formula	case	method	remark	average Born effective charge of La [e]	average Born effective charge of Hf [e]	average Born effective charge of Zr [e]	average Born effective charge of O [e]
lanthanum-doped tetragonal Hf$_{0.5}$Zr$_{0.5}$O$_{2}$ (space group P42/nmc) with La on 6.25% of its cation sites and compensating vacancies on 1.56% of its O sites	epitaxially strained to the (111) plane of the polar phase at 0% biaxial strain, in its own lowest-energy orientation, single Hf$_{15}$Zr$_{15}$La$_{2}$O$_{63}$ SQS	r2SCAN+rVV10	the tetragonal cell is distorted, and is tetragonal only on average	4.27	5.25	5.36	-2.66